Computed values

B1-phase Al0.75Sc0.25N with Zn occupying 4.17% and Si occupying 4.17% of cation sites, stress-free, Al32Sc12Si2Zn2N48 SQS supercell, one configuration by r²SCAN+rVV10 → effective coordination number of silicon 5.9, d_mean(Si), bond length 1.967 Å, effective coordination number of nitrogen 5.7, d_mean(N), bond length 2.072 Å